clean (110)-oriented RuAl surface, surface Al atom (bonded to 6 Ru and 3 Al, and to S of the adsorbate; level with the adsorbate-free surface's top heavy atom) beside adsorbed atomic S, areal coverage of 1.00 per square nanometer / r²SCAN+rVV10 / minimum bond distance r_min(Al–Ru): 2.54 Å / max. Al-Ru bond distance: 2.69 Å / shortest Al–Al bond: 2.91 Å / maximum Al–Al bond length: 3.00 Å / length of the Al-S bond to the adsorbed species: 2.40 Å